Calculated properties

Compound, Space group, System, Method, Result, expt.
CuSbS, #31, -, HSE06, lowest optical phonon frequency at Γ (imaginary shown as negative) 55.58 1/cm, -
BeTe, #136, -1% uniaxial strain along [110], PBEsol, lowest optical phonon frequency at Γ (imaginary shown as negative) 19.74 1/cm; ε_∞ (isotropic average) 7.154; polarization-averaged long-wavelength refractive index 2.675, "unstrained BeTe (F-43m): refractive index 2.65 (at 589 nm); unstrained BeTe (zinc blende, F-43m): electronic permittivity 7 (298 K, infrared reflection)"
TaCu2In, Fm-3m, on the lattice of TaOs2In, PBEsol, lowest optical phonon frequency at Γ (imaginary shown as negative) 115.7 1/cm, -
Zr2AgCd, P4/mmm, on the lattice of Zr2AgZn, r2SCAN, lowest optical phonon frequency at Γ (imaginary shown as negative) 108.4 1/cm, -